Computed values

* a-In-Zn-O (cation ratio In:Zn = 1:2), Zn atom (bonded to 4 O; 3.01 Å from the defect) at interstitial H (charge -1; as a hydroxyl; nearest metals Zn at 2.2 Å, Zn at 2.2 Å, Zn at 2.6 Å, In at 2.7 Å and In at 2.9 Å): HSE06 on r2SCAN geometries (remark: such values missed their lab check; a learned potential made the glass; it may ionize in a larger cell; metals trap two of the electrons, and in HSE06 such forms are almost never as stable as charge +1) ⁶⁷Zn C_Q -13.4 MHz
* unsupported AlN(110) film (NaCl structure, Fm-3m, 10 cation layers), (2×2) surface cell of 46 Å², 2 HF adsorbed per side: r2SCAN+rVV10 (remark: not checked against measurements) ECN of cation layer 1 from each surface, averaged over the two sides 4.3, ECN of cation layer 2 from each surface, averaged over the two sides 5.9, ECN of cation layer 3 from each surface, averaged over the two sides 6.0, ECN of cation layer 4 from each surface, averaged over the two sides 6.0, ECN of cation layer 5 from each surface, averaged over the two sides 6.0
* V_N–2H complex near the Si3N4/Si(001) interface, a-Si3N4 side of interface 1, d = 3.7 Å: HSE (remark: one site in one model; one charge is only metastable; the glass itself may hold the carrier; the passivant doesn't stay bonded at the defect; the defect moves or rebonds away from this site; this method missed its lab check) trap energy E_T − E_V for the +3/+1 transition, referenced to the Si valence band -0.44 eV
* amorphous Ga2O3, O atom (bonded to 3 Ga; 1.54 Å from the defect) at interstitial H (charge +1; as a hydroxyl; nearest metals Ga at 2.3 Å, Ga at 2.4 Å, Ga at 2.4 Å, Ga at 2.5 Å and Ga at 2.9 Å): r²SCAN (remark: such values missed their lab check; a learned potential made the glass) C_Q(¹⁷O) 3.31 MHz, quadrupole asymmetry parameter η 0.81
* SiH2Cl2* → SiHCl2* + H* on Si-terminated IrSi(011) (b < a < c) with 7.6 Si nm⁻² preadsorbed, in-plane cell area 1.57 nm²: harmonic transition-state theory on optB88-vdW//rev-vdW-DF2 (remark: the same calculation in rev-vdW-DF2 missed its lab check on clean surfaces' barriers) decadic logarithm of the forward rate coefficient in s⁻¹ at 200 °C 9.8, decadic logarithm of the forward rate coefficient in s⁻¹ at 300 °C 10.2, decadic logarithm of the forward rate coefficient in s⁻¹ at 400 °C 10.4, log10 γ at 300 °C, γ = reaction probability per gas-surface collision -1.5
* amorphous phase of MgSiO3, reaction Mg-O + HCl → Mg-Cl + H-O of one molecule with one Mg-O bond, at one 3.71 Å bond picked for a low transition state, with the attacked Mg bonded to 5 O, and the leaving O to 2 Si and 1 Mg at angles of 66°, 116° and 143° to the bond, in the product: r2SCAN+rVV10 (remark: a learned potential made the glass; other bonds change too; the molecule falls apart with no barrier; the attacked bond doesn't fully break) Bader charge on Mg at the site of attack 1.72 e, atoms-in-molecules (AIM) net charge of the leaving oxygen -1.59 e, Bader charge of the chlorine from the molecule -0.84 e, net Bader charge on the transferring H 0.64 e
* Ta5N6 (#193), interstitial oxygen diffusion, highest TS for [001] diffusion, O coordination: 1 N + 2 Ta: r²SCAN (remark: the real crystal is probably full of vacancies, unlike this ideal one; rough, from a coarse k-mesh) V_rel 10.6 Å^3
* ZrHfO4 (#7), lanthanum–tungsten complex (LaZr–WHf), polar orthorhombic phase, Hf and Zr in alternate (001) planes, charge -1, spin 1, about C1 symmetry, nucleus: W with 7 O at 1.93 to 2.26 Å, part of the defect and with the most spin: DD-PBE0 on HSE06 geometries (remark: transition-metal guests' couplings missed their lab check; the orbital term is left out, and may be large; the isotropic part lacks core polarization) b(¹⁸³W) (hyperfine tensor with A∥ = a + 2b) 9.43 MHz
* amorphous Ga-Zn oxide (Ga:Zn = 5:1), Ga atom (bonded to 4 O at 1.85 to 1.92 Å), defect-free, quenched sample 8: r²SCAN (remark: such values missed their lab check; a learned potential made the glass) ⁷¹Ga quadrupolar coupling constant C_Q 9.8 MHz, quadrupole asymmetry parameter η 0.61
* bare Ag(111), ordered monolayer of the carboxylic acid C8H8O2 (R-COOH → RCOO* + ½ H2, R = benzyl), 3.47 molecules per nm², 1 per cell: rev-vdW-DF2 average number of bonds to the surface 3 per molecule, average length of the bonds between the molecule's oxygen and surface silver 2.37 angstrom
* pristine (-111) facet of m-HfO2, C atom (in C2H6ClSi; bonded to 3 H and Si; one of 2 alike) of reacted SiMe2Cl2 (split into C2H6ClSi (on Hf and O) and Cl (on Hf)), adsorption density 0.76 nm⁻²: r2SCAN ΔSCF on r2SCAN+rVV10 geometries (remark: not checked against measurements; other products may be lower) core-level C 1s binding-energy shift (relative to C bonded to 3 H and Si in gaseous SiMe2Cl2) -0.75 eV, initial-state part of the C 1s shift (relative to C bonded to 3 H and Si in gaseous SiMe2Cl2) 0.22 eV, final-state (screening) part of the C 1s shift (relative to C bonded to 3 H and Si in gaseous SiMe2Cl2) -0.97 eV
* Ge(100)-(2×1) with the dangling bond of each dimer atom saturated by H, band of the C-H stretch of CH2 bonded to C and N (the lower in wavenumber of 2 such; one mode per cell) at the reacting site after the step Ge-H* + Hf(NEtMe)4 → Ge-NEtMe* + HfH(NEtMe)3, in-plane cell area of 1.3 nm²: rev-vdW-DF2 (remark: the product may have lower forms) average length of the stretching bonds 1.116 angstrom